According to DFT (r2SCAN), RbSb(CO3)2 in C2/c has a distance to the next valence band of 0.00 eV.
According to DFT (r2SCAN), ErRuGa₃ in Pm-3m, no. 221 has an electrons per atom (filled shells, Er 5d) of 2.3, a band centre from the Fermi level (filled shells, Er 5d) of -2.81 eV, an electrons per atom (filled shells, Ru 4d) of 7.4, a band centre from the Fermi level (filled shells, Ru 4d) of -2.15 eV, an electrons per atom (filled shells, Ga 4s) of 1.0 and a band centre from the Fermi level (filled shells, Ga 4s) of -6.71 eV.